Q: What does MACE-MPA-0 (machine-learned potential) give for Cd₂SiO₄ in No. 122 (on the lattice of Zn2SiO4) (remark: without LO-TO splitting)?
A: The highest zone-center phonon frequency is 972 cm-1.

Q: What does HSE give for In₂AuPd in No. 123 (at 5 GPa) (remark: without LO-TO splitting)?
A: The highest zone-center phonon frequency is 162 cm-1.

Task: estimate the PET-OMAD-S (machine-learned potential) result for Rh₃Ca₂As in No. 166 (+0.5% biaxial strain in the (0001) plane) (remark: without LO-TO splitting).
Answer: highest zone-center phonon frequency 274 cm-1

Task: estimate the HSE result for ordered Ba₀.₅Sr₀.₅CuGa in No. 164 (remark: without LO-TO splitting).
Answer: highest zone-center phonon frequency 168 cm-1